* o-Hf0.5Zr0.5O2(100) on a-SiO2, Zr atom (bonded to 7 O at 2.03 to 2.26 Å; 6.3 Å into the orthorhombic Hf0.5Zr0.5O2 from the interface) in a stack: PBEsol ΔSCF on HSE06 geometries (remark: atoms' shifts narrowly missed their lab check; one small model of the interface; the alloy is an ordered stand-in) core-level Zr 3d binding-energy shift (relative to the mean line inside the orthorhombic Hf0.5Zr0.5O2) 0.06 eV, initial-state part of the Zr 3d shift (relative to the mean line inside the orthorhombic Hf0.5Zr0.5O2) 0.07 eV, final-state (screening) part of the Zr 3d shift (relative to the mean line inside the orthorhombic Hf0.5Zr0.5O2) -0.01 eV
* monoclinic zirconia, O-site vacancy (V_O), charge +2, on the O site with 3 Zr at 2.05 to 2.16 Å, atom: Zr with 6 O at 2.04 to 2.22 Å, 2.3 Å from the defect: HSE06 ΔSCF on r2SCAN geometries (remark: such values missed their lab check, which had only other elements) core-level Zr 3d binding-energy shift (relative to the perfect crystal) 0.52 eV
* ordered Hf0.5Zr0.5O2 (space group Pc), C-vacancy pair (C_O–V_O), polar orthorhombic phase, Hf and Zr in alternate (001) planes, charge 0, on the O site with 2 Zr at 2.03 to 2.16 Å and 1 Hf at 2.13 Å and the O site with 2 Zr at 2.04 to 2.16 Å and 1 Hf at 2.13 Å, atom: Zr with 1 C at 2.11 Å and 5 O at 2.12 to 2.22 Å, 2.1 Å from the defect: PBEsol ΔSCF on r2SCAN geometries (remark: such values missed their lab check, which had only other elements) core-level Zr 3d binding-energy shift (relative to the perfect crystal) -0.89 eV
* a-ZrO2 on a-Al2O3, Zr atom (bonded to 6 O at 1.99 to 2.61 Å; 2.2 Å from the defect's centre; 0.6 Å into the amorphous ZrO2 from the interface) at an O vacancy (charge +2; 0.3 Å into the amorphous Al2O3 from the interface) in a stack: HSE06 ΔSCF (remark: atoms' shifts narrowly missed their lab check; one small model of the interface; includes a wider rearrangement of the stack; atoms move off their sites; the defect has rebonded away from its first site; not converged with the cell's size) core-level Zr 3d binding-energy shift (relative to the same atom without the defect) 0.59 eV
* m-ZrO2(001) on a-SiO2, Zr atom (bonded to 5 O at 1.88 to 2.22 Å; 1.3 Å into the monoclinic ZrO2 from the interface) in a stack: r2SCAN ΔSCF on HSE06 geometries (remark: atoms' shifts narrowly missed their lab check; one small model of the interface) core-level Zr 3d binding-energy shift (relative to the mean line inside the monoclinic ZrO2) -0.11 eV